Calculated properties

ωB97M-V//ωB97X-D3(BJ) predicts that the gas-phase addition RuOF4 + SiH2Cl2 → Ru(SiH2ClO)ClF4 (remark: spin-contaminated) has a κ_Eck at 100 °C for the highest TS along the path on the singlet PES of 1, a κ_Eck at 200 °C for the highest TS along the path on the singlet PES of 1, a κ_Eck at 300 °C for the highest TS along the path on the singlet PES of 1 and a κ_Eck at 400 °C for the highest TS along the path on the singlet PES of 1.
ωB97M-V//ωB97X-D3(BJ) gives the gas-phase abstraction reaction of B(CH3)3 with OH to give B(CH2)(CH3)2 and H2O a quantum tunnelling correction factor at 100 °C from the Eckart model for the highest transition state of 1.1, a quantum tunnelling correction factor at 200 °C from the Eckart model for the highest transition state of 1.1, a quantum tunnelling correction factor at 300 °C from the Eckart model for the highest transition state of 1 and a quantum tunnelling correction factor at 400 °C from the Eckart model for the highest transition state of 1.